{"formula": "Nb2CrFe3", "sg": "P6_3/mmc", "xc": "DFT (PBEsol)", "remark": "without LO-TO splitting", "ω_max(Γ) [cm⁻¹]": 329}
{"formula": "Mg2SrUO6", "sg": "R-3", "xc": "r2SCAN meta-GGA", "remark": "without LO-TO splitting", "ω_max(Γ) [cm⁻¹]": 744}
{"formula": "Ta6CuC3S6", "sg": "C2/m", "xc": "MACE-MPA-0 (machine-learned potential)", "remark": "without LO-TO splitting", "ω_max(Γ) [cm⁻¹]": 540}
{"formula": "Ru4Ir5", "sg": "I4/mmm", "xc": "HSE06 hybrid DFT", "remark": "without LO-TO splitting", "ω_max(Γ) [cm⁻¹]": 249}
{"formula": "C28H14I2N4", "sg": "P-1", "xc": "rVV10", "remark": "without LO-TO splitting", "ω_max(Γ) [cm⁻¹]": 3117}
{"formula": "Ca2OF2", "sg": "P-3m1", "xc": "r2SCAN meta-GGA", "remark": "without LO-TO splitting", "ω_max(Γ) [cm⁻¹]": 411}
{"formula": "SrGa2", "sg": "P6/mmm", "case": "+1.5% [1-100] uniaxial strain", "xc": "PBEsol+D3(BJ)", "remark": "without LO-TO splitting", "ω_max(Γ) [cm⁻¹]": 234}
{"formula": "CrRu5Si4", "sg": "P4/mmm", "xc": "DFT (PBEsol)", "remark": "not the ground state; without LO-TO splitting", "ω_max(Γ) [cm⁻¹]": 469}
{"formula": "In2Al3PAs4", "sg": "Imm2", "case": "+3% equibiaxial strain in (001), other strain components zero", "xc": "DFT (PBEsol)", "remark": "without LO-TO splitting", "ω_max(Γ) [cm⁻¹]": 365}
{"formula": "CaIn2Bi2", "sg": "P6_3/mmc", "xc": "DFT (PBEsol)", "remark": "without LO-TO splitting", "ω_max(Γ) [cm⁻¹]": 177}
{"formula": "Mg6TiO8", "sg": "Fm-3m", "case": "+2% uniaxial strain along [001]", "xc": "HSE06 hybrid DFT", "remark": "without LO-TO splitting", "ω_max(Γ) [cm⁻¹]": 682}
{"formula": "Na2ZnSnSSe3", "sg": "Cm", "xc": "DFT (PBEsol)", "remark": "without LO-TO splitting", "ω_max(Γ) [cm⁻¹]": 299}
{"formula": "LiScRhSb", "sg": "F-43m", "xc": "AM05", "remark": "without LO-TO splitting", "ω_max(Γ) [cm⁻¹]": 385}
{"formula": "Be4CdSe5", "sg": "P3m1", "xc": "GFN1-xTB (tight binding)", "remark": "without LO-TO splitting", "ω_max(Γ) [cm⁻¹]": 594}
{"formula": "Ag7Cu", "sg": "I4/mmm", "xc": "EAM (force field)", "remark": "without LO-TO splitting", "ω_max(Γ) [cm⁻¹]": 181}
{"formula": "Mg8Ag6AlIn", "sg": "I4/mmm", "xc": "PET-OMAD-S (machine-learned potential)", "remark": "without LO-TO splitting", "ω_max(Γ) [cm⁻¹]": 258}
{"formula": "Co3Ga2In2", "sg": "R-3m", "xc": "PET-OMat-S (machine-learned potential)", "remark": "without LO-TO splitting", "ω_max(Γ) [cm⁻¹]": 243}
{"formula": "SrAg3Al2", "sg": "P6/mmm", "xc": "HSE06 hybrid DFT", "remark": "without LO-TO splitting", "ω_max(Γ) [cm⁻¹]": 258}
{"formula": "BeCdGeO4", "sg": "I-4", "xc": "SevenNet-0+D3(BJ) (machine-learned potential)", "remark": "without LO-TO splitting", "ω_max(Γ) [cm⁻¹]": 776}
{"formula": "Ni2CuAl", "sg": "Pmmn", "xc": "PET-OMat-S (machine-learned potential)", "remark": "without LO-TO splitting", "ω_max(Γ) [cm⁻¹]": 331}
{"formula": "Sc5HfLi4", "sg": "P4/mmm", "xc": "PET-OMat-S (machine-learned potential)", "remark": "without LO-TO splitting", "ω_max(Γ) [cm⁻¹]": 369}
{"formula": "MgZn2Hg2Te5", "sg": "Imm2", "xc": "PET-OMat-S (machine-learned potential)", "remark": "without LO-TO splitting", "ω_max(Γ) [cm⁻¹]": 267}
{"formula": "Sr2UMgO6", "sg": "Fm-3m", "xc": "PET-OMat-S (machine-learned potential)", "remark": "without LO-TO splitting", "ω_max(Γ) [cm⁻¹]": 770}
{"formula": "BaMoV2O8", "sg": "P-3m1", "xc": "CHGNet 0.3.0 (machine-learned potential)", "remark": "without LO-TO splitting", "ω_max(Γ) [cm⁻¹]": 852}